Calculated properties

With PW91, we obtain for orthorhombic SnSi2O6 (space group No. 21) a calculated smallest direct gap of 3.365 eV.
Calculations on cubic B4SbP3 (space group No. 215) ((110)-plane biaxial strain: +1%) with HSE06@PBE yield a calculated smallest direct gap of 1.493 eV.
With LDA, we obtain for hexagonal YSeH (space group No. 187) ((0001)-plane biaxial strain: +1.5%, cell clamped out of plane) a calculated smallest direct gap of 1.703 eV.
With revPBE+D3(BJ), we obtain for CdI2-type magnesium iodide (space group No. 164) ((0001)-plane biaxial strain: +1%) a calculated smallest direct gap of 3.782 eV.
Calculations on orthorhombic SiSnO4 (space group No. 65) with HSE06 yield a calculated smallest direct gap of 3.639 eV.
Calculations on orthorhombic Ba2ZnBi2 (space group No. 72) ((010)-plane biaxial strain: +1.5%) with HSE06@PBE yield a calculated smallest direct gap of 0.766 eV.
With r2SCAN, we obtain for tetragonal InAlSb2 (space group No. 115) ((001)-plane biaxial strain: -1.5%) a calculated smallest direct gap of 0.980 eV.
Calculations on orthorhombic PAsO4 (space group No. 62) ((100)-plane biaxial strain: -3%, cell clamped out of plane) with rev-vdW-DF2 yield a calculated smallest direct gap of 4.697 eV.
Calculations on rhombohedral GaBN2 (space group No. 160) with GW (G0W0 from PBE) yield a calculated smallest direct gap of 4.802 eV.
With HSE06@PBE, we obtain for monoclinic Ba2LaTaO6 (space group No. 12) ((001)-plane biaxial strain: +2%) a calculated smallest direct gap of 5.505 eV.
Calculations on monoclinic Hf3ZrS5Se3 (space group No. 8) ((100)-plane biaxial strain: -0.5%) with r2SCAN+D3(BJ) yield a calculated smallest direct gap of 0.874 eV.
Calculations on monoclinic HfSiO4 (hafnium silicate) (space group No. 3) with PBEsol0 yield a calculated smallest direct gap of 7.127 eV.
Calculations on orthorhombic BaWO4 (barium tungstate) (space group No. 63) with HSE06@PBE yield a calculated smallest direct gap of 3.824 eV.
Calculations on ScTaO4 (space group Cmc21) (at 10 GPa) with r2SCAN yield a calculated smallest direct gap of 4.423 eV.
With PBE0, we obtain for monoclinic Al3B4N7 (space group No. 8) (pressure: 2 GPa) a calculated smallest direct gap of 5.290 eV.
Calculations on β-Ge3N4 (space group P63/m) with HSE06 yield a calculated smallest direct gap of 3.724 eV.
Calculations on rhombohedral Li2TaNbO6 (space group No. 146) (pressure: 6 GPa) with PBEsol yield a calculated smallest direct gap of 3.691 eV.
With HSE03, we obtain for TiO2 (space group Pnma) a calculated smallest direct gap of 4.563 eV. When TiO2 (anatase, I41/amd) is measured, the smallest direct gap is 3.5 eV.
Calculations on zinc-blende CdS (space group F-43m) with HSE03 yield a calculated smallest direct gap of 1.980 eV. Experimentally, it has a band gap of 2.42 eV (sphalerite, 298 K).
With HSE06@PBE, we obtain for a nanosheet of BiSbSe3 (uniaxial Δa/a0 = +2% at fixed transverse dimensions, with a the shortest lattice vector) a calculated smallest direct gap of 1.455 eV.
With GW (G0W0 from PBE), we obtain for trigonal Zn2STe (space group No. 156) a calculated smallest direct gap of 1.023 eV.
With PBEsol, we obtain for trigonal Mg2STe (space group No. 156) ((0001)-plane biaxial strain: -1%) a calculated smallest direct gap of 1.462 eV.
With HSE06, we obtain for CuAu-ordered InGaSb2 (space group P-4m2) a calculated smallest direct gap of 0.151 eV. Measurements on Ga0.5In0.5Sb (alloy, F-43m) find a band gap of 0.34 eV.
Calculations on cubic barium zirconate (space group No. 221) with GW (G0W0 from LDA) yield a calculated smallest direct gap of 5.105 eV. In the lab, it shows a smallest direct gap of 5.3 eV (cubic perovskite, Γ-Γ).